Formula; Symmetry; Functional; Remark; Pugh's ratio B/G; Longitudinal wave speed c_L [km s⁻¹]; Transverse sound velocity [km s⁻¹]; Average sound speed v_avg [km s⁻¹]; Debye temperature [K]; Lower limit of lattice thermal conductivity [W/mK]
Ba₂IrZnN; P4/mmm; r2SCAN+rVV10; metallic, and in good metals electrons carry most of the heat; 2.07; 3.88; 2.11; 2.35; 240; 0.53